According to r2SCAN+rVV10, Cs3Zn2F7 (I4/mmm, no. 139) has a crystal density of 5.45 g cm⁻³, a signed distance to the hull of all other phases (positive above) of 12 meV/atom and an atomisation energy per atom of 3.86 eV atom⁻¹.
At the PBE force theorem level, TiFeSb (F-43m, no. 216) (transition: Curie) shows a Weiss constant θ from force-theorem J_ij of 424 K, a width of the magnon spectrum from force-theorem calculations of 231 meV and a spin-wave stiffness D from the magnetic force theorem of 732 meV Å².